{"compound": "CaY2MgO", "space_group": "P4/mmm", "method": "r2SCAN", "field gradient Vzz (Ca) [×10²¹ V/m²]": 0.31, "field gradient's asymmetry (Ca)": 0.00, "quadrupole coupling size (Ca) [MHz]": 0.311, "highest NQR line (Ca) [MHz]": 0.067, "field gradient Vzz (Y) [×10²¹ V/m²]": -3.22, "field gradient's asymmetry (Y)": 0.65}
{"compound": "MnTi3Se6", "space_group": "R-3", "method": "r2SCAN", "plasma frequency [eV]": 1.87, "rms Fermi velocity [×10⁵ m/s]": 2.51, "resistivity times mean free path [×10⁻¹⁶ Ω m²]": 37.2, "lowest plasma frequency [eV]": 0.76, "highest plasma frequency [eV]": 2.23, "resistivity times mean free path along best axis [×10⁻¹⁶ Ω m²]": 26.8}
{"compound": "MnFe2Br8", "space_group": "C2/m", "method": "r²SCAN+U+rVV10", "hole mass (along [10−1]) [m_e]": 27, "hole mass (along b) [m_e]": 49}
{"compound": "CuCd2GaS4", "space_group": "Cm", "method": "r2SCAN", "mean Bader charge (Cu) [e]": 0.55, "mean Bader charge (Cd) [e]": 0.91, "mean Bader charge (Ga) [e]": 1.29, "mean Bader charge (S) [e]": -0.91}
{"compound": "CmTe2O5Br", "space_group": "I4/mmm", "method": "r²SCAN+rVV10", "distance to the next valence band of its spin [eV]": 0.00}
{"compound": "Fr2Na3H5", "space_group": "C2/m", "method": "r2SCAN", "field gradient Vzz (Fr) [×10²¹ V/m²]": -13.5, "field gradient's asymmetry (Fr)": 0.85}
{"compound": "AgF3", "space_group": "Im-3", "method": "HSE06", "calculated band gap [eV]": 2.01}
{"compound": "CaNi2F6", "space_group": "P-31m", "method": "r²SCAN+U", "Curie Weiss temperature [K]": 11}
{"compound": "RbPbBeBr5", "space_group": "C2/c", "method": "r²SCAN+rVV10", "formation energy [eV per atom]": -1.29}
{"compound": "Ni15GaGe4", "space_group": "P4/mmm", "method": "r2SCAN", "states at the Fermi level [per eV per atom]": 0.53}
{"compound": "MgCoNi", "space_group": "Amm2", "method": "r2SCAN", "mean Bader basin volume (Mg) [Å³]": 5.6, "mean Bader basin volume (Co) [Å³]": 16.4, "mean Bader basin volume (Ni) [Å³]": 17.1}
{"compound": "FeCo7", "space_group": "Immm", "method": "r2SCAN", "absorption of a small sphere in water (400 to 700 nm) [μm²/μm³]": 16, "absorption of a small sphere in water (700 to 1350 nm) [μm²/μm³]": 4.5}